Calculated properties

- tetragonal La2NiZnSb4 (P-4m2): SevenNet-0 (machine-learned potential) formation enthalpy -0.74 eV per atom
- orthorhombic BaPbZr2O6 (Amm2): DFT (LDA) (remark: doubtful: it includes the strain energy of another functional's geometry) formation enthalpy -3.26 eV per atom
- tetragonal CrFeRh2 (I4/mmm): rVV10 (remark: doubtful: it includes the strain energy of another functional's geometry) formation enthalpy -0.01 eV per atom
- tetragonal ScGaAlN3 (I4mm): DFT-PBE formation enthalpy -0.96 eV per atom
- orthorhombic Sr2CdWO6 (Pmmn): r²SCAN+D3(BJ)-ATM (remark: doubtful: it includes the strain energy of another functional's geometry) formation enthalpy -2.60 eV per atom
- LaFeSc2O6 (I-42m): DFT-PBE (remark: not the ground state; doubtful: it includes the strain energy of another functional's geometry) formation enthalpy -2.66 eV per atom
- trigonal W3TaS7Se (P3m1): DFT (LDA) (remark: doubtful: it includes the strain energy of another functional's geometry) formation enthalpy -1.16 eV per atom
- CuHfTiBi3 (Pmm2): PET-OMat-S (machine-learned potential) formation enthalpy 0.00 eV per atom
- rhombohedral PbSi5N8 (R-3m): DFT-PBEsol (remark: doubtful: it includes the strain energy of another functional's geometry) formation enthalpy -0.56 eV per atom
- SrPd2Ga2 (I4/mmm): DFT-PBE formation enthalpy -0.70 eV per atom
- rhombohedral Ga3Al2N2As3 (R3m): DFT (r2SCAN) (remark: doubtful: it includes the strain energy of another functional's geometry) formation enthalpy -0.33 eV per atom
- trigonal TiTaC (P3m1): DFT-PBEsol formation enthalpy -0.64 eV per atom
- orthorhombic ZrTi2NbSi8 (Amm2): DFT (LDA) (remark: doubtful: it includes the strain energy of another functional's geometry) formation enthalpy -0.64 eV per atom
- orthorhombic Ti2Sn3O10 (Cmm2): DFT-PBE formation enthalpy -2.15 eV per atom
- rhombohedral Al3Ga2P4As (R3m): LAK (remark: doubtful: it includes the strain energy of another functional's geometry) formation enthalpy -0.66 eV per atom
- tetragonal Y2ScInN4 (P4mm): DFT-PBEsol formation enthalpy -1.38 eV per atom
- Cu5Ni (P-6m2): MACE-MPA-0 (machine-learned potential) formation enthalpy 0.01 eV per atom
- hexagonal LaGaPb (P63/mmc): DFT-PBEsol formation enthalpy -0.49 eV per atom
- hexagonal TiSiC2 (P63mc): DFT-PBEsol (remark: doubtful: it includes the strain energy of another functional's geometry) formation enthalpy -0.07 eV per atom
- trigonal GeHfO4 (P312): DFT (r2SCAN) formation enthalpy -2.65 eV per atom
- SrCaNCl (R3m): PBE+D3 (remark: doubtful: it includes the strain energy of another functional's geometry) formation enthalpy -1.59 eV per atom
- trigonal In8N5P3 (P3m1): PET-OMat-S (machine-learned potential) formation enthalpy 0.07 eV per atom
- orthorhombic GaAlP2 (Pmc21): AM05 (remark: doubtful: it includes the strain energy of another functional's geometry) formation enthalpy -0.45 eV per atom
- tetragonal TaNbSe5 (I4mm): DFT-PBE formation enthalpy -0.28 eV per atom